a-LaNbO$_4$ on top of GaN
functional: r²SCAN
remark: a learned potential made the glass
insulator mass density ρ: 5.164 g/cm^3
electronic contribution to the insulator's dielectric constant: 4.076

Pnna GeAsSe(001) on Pm-3m Ca3BiN(100)
functional: r2SCAN+rVV10 with HSE06 band edges
remark: this method missed its lab check
band offset CBM(GeAsSe) − CBM(Ca$_3$BiN): -0.12 eV

D024 HfPt$_3$
functional: r2SCAN with spin–orbit coupling
remark: The undoped crystal's own electrons and holes change the coefficient by 10 μV/K or more up to 10²⁰ per cm³ at 300 K, up to 10²¹ at 600 K and up to 10²¹ at 900 K, and the second set's often at heavier doping and lower temperature too. Those values, of which some even have their sign reversed, hang on the overlap, and on giving electrons and holes the same relaxation time
Seebeck coefficient α at 600 K without doping: -9 uV/K

La5IrGe2N in Cmc21
functional: r²SCAN
EFG V$_{zz}$ (Ir): -35.4 ×10²¹ V/m²
(V$_{xx}$ − V$_{yy}$)/V$_{zz}$ at the Ir site: 0.26
Ir NQCC (absolute value): 699 MHz
position of the highest-frequency peak in the iridium NQR spectrum: 354 MHz

LaMgPt$_2$Ga in I-4m2, tetragonal
functional: r²SCAN
EFG V$_{zz}$ (Pt): -22.9 ×10²¹ V/m²
(V$_{xx}$ − V$_{yy}$)/V$_{zz}$ at the Pt site: 0.85

WCo2Pt in I-4m2
functional: r²SCAN
EFG V$_{zz}$ (Pt): -5.85 ×10²¹ V/m²
(V$_{xx}$ − V$_{yy}$)/V$_{zz}$ at the Pt site: 0.00

Mg6PdO8 in Fm-3m, holes
functional: HSE06 with spin–orbit coupling
remark: The holes are so heavy that they may hop rather than move in bands, which the calculation assumes
Seebeck coefficient at 900 K and a carrier concentration of 1e+18 cm⁻³: 960 uV/K
Seebeck coefficient at 900 K and a carrier concentration of 1e+19 cm⁻³: 762 uV/K
Seebeck coefficient at 900 K and a carrier concentration of 1e+20 cm⁻³: 563 uV/K
Seebeck coefficient at 900 K and a carrier concentration of 1e+21 cm⁻³: 367 uV/K

Sc$_2$RhPtIn$_4$ in Amm2, orthorhombic
functional: r²SCAN
EFG V$_{zz}$ (Pt): 8.41 ×10²¹ V/m²
(V$_{xx}$ − V$_{yy}$)/V$_{zz}$ at the Pt site: 0.32